{"formula": "K2Te3", "sg": "Pnma", "case": "substitutional Sr impurity at the K site (Sr_K), 1 out of 16", "xc": "DFT (PBEsol)", "substitutional energy [eV]": -1.1}